DFT results

r²SCAN predicts that YScGaN3 [Pm] (on the lattice of YScAlN3) has a mean distance to the nearest neighbour of 2.164 Å and a mean distance from the Ga site to its first shell of neighbours of 2.170 Å.
PBE gives C54 TiSi2 [Fddd] (-2.4% biaxial strain in the (010) plane, other dimensions held) a mean distance to the nearest neighbour of 2.485 Å, a shortest distance from Ti to its first shell of neighbours of 2.499 Å and a longest distance from Ti to its first shell of neighbours of 2.781 Å.
PBEsol predicts that SiC [P6_3mc, no. 186] (+1% biaxial strain in the (0001) plane, other dimensions held) has a mean distance to the nearest neighbour of 1.897 Å, a shortest distance from Si to its first shell of neighbours of 1.894 Å and a longest distance from Si to its first shell of neighbours of 1.903 Å.
PBE predicts that Li4AuF5 [R-3m, no. 166] (on the lattice of Li4AgF5) has a mean distance to the nearest neighbour of 2.078 Å and a mean distance from the Au site to its 6 nearest neighbours of 2.603 Å.
PBE predicts that GaAlBN3 [P3m1, no. 156] (on the lattice of InAlBN3) has a mean distance to the nearest neighbour of 1.810 Å and a mean distance from the Ga site to its 4 nearest neighbours of 1.992 Å.
PBEsol gives RuSi [P2_13, no. 198] (on the lattice of CoSi) a mean distance to the nearest neighbour of 2.273 Å and a mean distance from the Ru site to its 13 nearest neighbours of 2.508 Å.
LDA predicts that a two-dimensional (2D) nanosheet of Bi3Sb3SeS2Te6 (-0.8% biaxial strain in its plane) has a mean distance to the nearest neighbour of 2.898 Å, a height between the outermost atoms of 7.361 Å, a shortest distance from Sb to its first shell of neighbours of 2.953 Å and a longest distance from Sb to its first shell of neighbours of 3.115 Å.
PBE+D3(BJ) gives Ga4TeSe2S [P3m1, no. 156] a mean distance to the nearest neighbour of 2.466 Å, a lattice constant a of 3.813 Å, a lattice constant c of 15.83 Å and a mean distance from the Ga site to its 4 nearest neighbours of 2.485 Å.